## InSbSe (space group Pm, no. 6)
a photodiode's simulation (drift-diffusion, with HSE06's gap and carriers and r2SCAN+rVV10's spectrum) results
remark: for evenly absorbed light, since the calculation absorbs none
saturation current density: 444.8 A/cm²

## RbS2Sm (space group R-3m, no. 166)
a photodiode's simulation (drift-diffusion, with HSE06's gap and AMSET on r2SCAN's bands) results
remark: for evenly absorbed light, since the calculation absorbs none
saturation current density: 2910.5 A/cm²

## LiTbSe2 (space group R-3m)
a photodiode's simulation (drift-diffusion, with HSE06's gap and AMSET on r2SCAN's bands) results
remark: for evenly absorbed light, since the calculation absorbs none
saturation current density: 4542.1 A/cm²